At the r2SCAN level, an O atom (neighbours Ga at 1.86 Å (which has 5 O), Zn at 2.08 Å (5 O), In at 2.25 Å (5 O); 3.36 Å from the defect) at an O vacancy holding one H (charge -1; as H on metal; the missing O was bonded to 3 In and 1 Ga; nearest metals Zn at 1.4 Å, In at 1.8 Å, In at 2.3 Å, Ga at 3.0 Å and Ga at 3.5 Å) in low-density non-crystalline InGaZnO4 (mass density 5.53 g/cm³) (remark: not checked against measurements; a learned potential made the glass; metals trap two of the electrons, and in HSE06 such forms are almost never as stable as charge +1; includes a lasting rearrangement of the glass; without the cell's charged background, about 0.2 eV higher per unit of positive charge; with the core hole its sign may differ) shows an initial-state O 1s binding-energy shift (relative to its element's mean in the defect-free film) of -1.00 eV and an initial-state O 1s binding-energy shift (relative to the same atom without the defect) of -0.99 eV.